At the r2SCAN meta-GGA level, rhombohedral SnSi₃ (tin silicide) (space group R3m) (+1.6% biaxial (0001) strain at constant perpendicular cell length) shows a ΔE vs. the undeformed cell of 6.970 meV per atom and an avg. in-plane stress (+ = tension) of 2.865 GPa.
According to MACE-MPA-0 (machine-learned potential), orthorhombic Al₂ZrO₅ (aluminum zirconium oxide) (space group Cmcm) (-0.5% (001) biaxial strain) has a ΔE vs. the undeformed cell of 0.506 meV per atom and an avg. in-plane stress (+ = tension) of -1.410 GPa.